K2Mn3Br2Cl6 (R-3m); r2SCAN+U+rVV10; VB1–VB2 splitting in the spin channel of the VBM 0.00 eV
Tl3BSe3 (P21/m); r2SCAN+rVV10; rigidity modulus 7.3 GPa; Young's modulus of elasticity 19.8 GPa; Poisson's ratio ν 0.35; density ρ 7.53 g/cm³; bulk modulus B 21.8 GPa; universal anisotropy index A^U 1.4